{"formula": "Mo", "sg": "Im-3m", "case": "ordered alloy with Cr on 1 of 16 Mo sites, neutral Mo15Cr cell of symmetry Pm-3m, in tension along [100], other stresses relaxed", "xc": "r²SCAN", "remark": "run without spin, though a magnetic state lies lower at the highest stress", "distance between the Mo-Mo neighbours that the load stretches most (at 0% tensile strain) [Å]": 3.160, "distance between the Mo-Mo neighbours that the load stretches most (at 1% tensile strain) [Å]": 3.193, "distance between the Mo-Mo neighbours that the load stretches most (at 2.5% tensile strain) [Å]": 3.241, "distance between the Mo-Mo neighbours that the load stretches most (at 5% tensile strain) [Å]": 3.325, "distance between the Mo-Mo neighbours that the load stretches most (at 7.5% tensile strain) [Å]": 3.411, "distance between the Mo-Mo neighbours that the load stretches most (at 10% tensile strain) [Å]": 3.503}